monoclinic Ba8MgAu2 (C2/m, No. 12) was studied in r²SCAN (remark: elastically unstable), where its stiffness matrix element C44 equals 5.3 GPa, its stiffness matrix element C55 equals 10.7 GPa, its stiffness matrix element C66 equals -2.6 GPa, its stiffness matrix element C15 equals 0.7 GPa, its stiffness matrix element C25 equals -3.2 GPa and its stiffness matrix element C35 equals 1.1 GPa.

Sc5Cu2Ga5 (C2/m) was studied in r²SCAN, where its E_form equals -0.6 eV atom⁻¹.

tetragonal Nb2RhCu (P4/mmm, No. 123) was studied in r²SCAN, where its nearest-neighbour Nb–Nb distance equals 2.76 angstrom and its distance between the nearest rhodium and copper atoms equals 2.76 angstrom.

Within r²SCAN, orthorhombic Hf3Rh4Cu (Pmmm, No. 47) is found to have a reflectance at a wavelength of 450 nm of 48 %, a reflectance at a wavelength of 550 nm of 50 %, a reflectance at a wavelength of 633 nm of 49 % and a reflectance at a wavelength of 650 nm of 49 %.